| Crystal | Case | Functional | Remark | Result |
|---|---|---|---|---|
| He + Ru system (two neutral atoms in free space) | screened-to-unscreened ratio of the internuclear potential, for the lowest state found | scalar-relativistic r2SCAN | not checked against measurements | screening function (2.2 Å apart) 0.000483; screening function (2.4 Å apart) 0.000334; screening function (2.6 Å apart) 0.000231; screening function (2.8 Å apart) 0.000157; screening function (3 Å apart) 0.000105 |
| Fe + Cs system (two neutral atoms in free space) | screened-to-unscreened ratio of the internuclear potential, for the lowest state found | scalar-relativistic r2SCAN | not checked against measurements | screening function (2.2 Å apart) 5.27e-05; screening function (2.4 Å apart) -2.51e-05; screening function (2.6 Å apart) -7.8e-05 |
| W + Re system (two neutral atoms in free space) | screened-to-unscreened ratio of the internuclear potential, for the lowest state found | scalar-relativistic r2SCAN | not checked against measurements | screening function (1 Å apart) 0.00337 |
| Cr + Nb system (two neutral atoms in free space) | screened-to-unscreened ratio of the internuclear potential, for the lowest state found | scalar-relativistic r2SCAN | not checked against measurements | screening function (0.6 Å apart) 0.0390; screening function (0.7 Å apart) 0.0260; screening function (0.8 Å apart) 0.0166; screening function (0.9 Å apart) 0.0106; screening function (1 Å apart) 0.00676; screening function (1.1 Å apart) 0.00427 |
| K + La system (two neutral atoms in free space) | screened-to-unscreened ratio of the internuclear potential, for the lowest state found | scalar-relativistic r2SCAN | not checked against measurements | screening function (0.25 Å apart) 0.175; screening function (0.3 Å apart) 0.135; screening function (0.35 Å apart) 0.106; screening function (0.4 Å apart) 0.0854; screening function (0.45 Å apart) 0.0701; screening function (0.5 Å apart) 0.0580 |
| an isolated pair of neutral N and Ir atoms | lowest electronic state found, the interaction energy over the bare nuclei's repulsion | scalar-relativistic r2SCAN | not checked against measurements; lacks spin-orbit coupling, which matters here | screening function (0.8 Å apart) 0.0139; screening function (0.9 Å apart) 0.00851; screening function (1 Å apart) 0.00497; screening function (1.1 Å apart) 0.00260; screening function (1.2 Å apart) 0.00100; screening function (1.3 Å apart) -3.69e-05 |
| B + Ti system (two neutral atoms in free space) | screened-to-unscreened ratio of the internuclear potential, for the lowest state found | scalar-relativistic r2SCAN | not checked against measurements | screening function (0.35 Å apart) 0.160; screening function (0.4 Å apart) 0.131; screening function (0.45 Å apart) 0.109; screening function (0.5 Å apart) 0.0924 |
| Ga + Kr system (two neutral atoms in free space) | screened-to-unscreened ratio of the internuclear potential, for the lowest state found | scalar-relativistic r2SCAN | not checked against measurements | screening function (1.2 Å apart) 0.00431; screening function (1.3 Å apart) 0.00319; screening function (1.4 Å apart) 0.00235; screening function (1.5 Å apart) 0.00174; screening function (1.6 Å apart) 0.00128; screening function (1.8 Å apart) 0.000710 |
| K + Hg system (two neutral atoms in free space) | screened-to-unscreened ratio of the internuclear potential, for the lowest state found | scalar-relativistic r2SCAN | not checked against measurements | screening function (2.2 Å apart) 0.000291; screening function (2.4 Å apart) 0.000169; screening function (2.6 Å apart) 9.15e-05; screening function (2.8 Å apart) 4.26e-05; screening function (3 Å apart) 1.27e-05; screening function (3.25 Å apart) -7.76e-06 |
| Ag + La system (two neutral atoms in free space) | screened-to-unscreened ratio of the internuclear potential, for the lowest state found | scalar-relativistic r2SCAN | not checked against measurements | screening function (0.8 Å apart) 0.0147; screening function (0.9 Å apart) 0.0103; screening function (1 Å apart) 0.00705 |
| Mn + Sn system (two neutral atoms in free space) | screened-to-unscreened ratio of the internuclear potential, for the lowest state found | scalar-relativistic r2SCAN | not checked against measurements | screening function (0.3 Å apart) 0.133; screening function (0.35 Å apart) 0.105; screening function (0.4 Å apart) 0.0837; screening function (0.45 Å apart) 0.0681; screening function (0.5 Å apart) 0.0556; screening function (0.6 Å apart) 0.0357 |
| Se + Bi system (two neutral atoms in free space) | screened-to-unscreened ratio of the internuclear potential, for the lowest state found | scalar-relativistic r2SCAN | not checked against measurements; lacks spin-orbit coupling, which matters here | screening function (1.8 Å apart) 0.000252; screening function (2 Å apart) -2.39e-06; screening function (2.2 Å apart) -0.000127 |
| isolated neutral B–B diatomic system | screened-to-unscreened ratio of the internuclear potential, for the lowest state found | scalar-relativistic r2SCAN | not checked against measurements | screening function (0.25 Å apart) 0.308; screening function (0.3 Å apart) 0.247; screening function (0.35 Å apart) 0.200; screening function (0.4 Å apart) 0.164; screening function (0.45 Å apart) 0.137; screening function (0.5 Å apart) 0.116 |
| an isolated pair of neutral W and Tl atoms | lowest electronic state found, the interaction energy over the bare nuclei's repulsion | scalar-relativistic r2SCAN | not checked against measurements; lacks spin-orbit coupling, which matters here | screening function (1.2 Å apart) 0.00196; screening function (1.3 Å apart) 0.00141; screening function (1.4 Å apart) 0.00101; screening function (1.5 Å apart) 0.000720; screening function (1.6 Å apart) 0.000507; screening function (1.8 Å apart) 0.000244 |
| Mn + Cd system (two neutral atoms in free space) | screened-to-unscreened ratio of the internuclear potential, for the lowest state found | scalar-relativistic r2SCAN | not checked against measurements | screening function (1.3 Å apart) 0.00322; screening function (1.4 Å apart) 0.00237; screening function (1.5 Å apart) 0.00172; screening function (1.6 Å apart) 0.00123; screening function (1.8 Å apart) 0.000626; screening function (2 Å apart) 0.000313 |
| Ne + Ba system (two neutral atoms in free space) | screened-to-unscreened ratio of the internuclear potential, for the lowest state found | scalar-relativistic r2SCAN | not checked against measurements | screening function (0.2 Å apart) 0.243; screening function (0.25 Å apart) 0.187; screening function (0.3 Å apart) 0.149; screening function (0.4 Å apart) 0.0982; screening function (0.45 Å apart) 0.0797; screening function (0.5 Å apart) 0.0655 |